r2SCAN+rVV10 run on bare Co(0001) surface, reaction CoCp2 → C10H9Co* + H* (by C-H scission; CoCp2 = bis(cyclopentadienyl)cobalt) at a full inhibitor layer of butanethiol (bound by BuSH → C4H9S* + ½ H2; 6.1 per nm²), less one molecule per cell,, surface cell area 1.47 nm² (remark: an unconfirmed saddle) finished: q_B(reacting Co, TS) from Bader charge analysis = 0.09 e, q_B(reacting C, TS) from Bader charge analysis = -0.30 e, q_B(reacting H, TS) from Bader charge analysis = -0.08 e
r2SCAN+rVV10 run on wurtzite-structure (B4) CoO(0001) with 5.7 bridging OH per nm², standing in for the native oxide of cobalt, reaction Ru(cymene)(chd) → C16H21Ru* + H* (by C-H scission, and then H2O leaves to the gas, taking the surface's OH with it; Ru(cymene)(chd) = (1,3-cyclohexadiene)(p-cymene)ruthenium), surface cell area 1.40 nm² finished: q_B(reacting Co, TS) from Bader charge analysis = 1.23 e, q_B(reacting O, TS) from Bader charge analysis = -1.22 e, q_B(reacting C, TS) from Bader charge analysis = -0.45 e, q_B(reacting H, TS) from Bader charge analysis = 0.44 e
r2SCAN+rVV10 run on bare Ru(0001), reaction Co(CO)3(NO) → Co(CO)2(NO)* + CO*, 1.01 nm² cell (remark: the saddle may be that of another motion) finished: q_B(reacting Co, TS) from Bader charge analysis = 0.65 e, q_B(reacting C, TS) from Bader charge analysis = 0.74 e
r2SCAN+rVV10 run on CoSi₂(111) (bare, Si-Co-Si termination), reaction Ru(tmm)(CO)3 → Ru(tmm)(CO)2* + CO* (Ru(tmm)(CO)3 = tricarbonyl(trimethylenemethane)ruthenium) at a full inhibitor layer of (dimethylamino)trimethylsilane (bound by SiMe3(NMe2) → SiC5H14N* + H*; 2.7 per nm²), less one molecule per cell,, surface cell area 1.10 nm² finished: q_B(reacting Co, TS) from Bader charge analysis = -0.99 e, q_B(reacting Ru, TS) from Bader charge analysis = 0.46 e, q_B(reacting C, TS) from Bader charge analysis = 0.39 e
r2SCAN+rVV10 run on bare Cu(111) surface, reaction CoCp(CO)2 → Co(C5H5)(CO)* + CO* (CoCp(CO)2 = dicarbonyl(cyclopentadienyl)cobalt) at a full inhibitor layer of aniline (bound by aniline → C6H6N* + ½ H2; 5.4 per nm²), less one molecule per cell,, surface cell area 1.48 nm² finished: q_B(reacting Co, TS) from Bader charge analysis = 0.50 e, q_B(reacting C, TS) from Bader charge analysis = 0.83 e